Computed values

[hybrid DFT (HSE06)] ZrRhCuSi2 (I-4m2, tetragonal): density of electronic states g(E) within roughly 0.4 eV on either side of the Fermi level = 0.346 states/eV per atom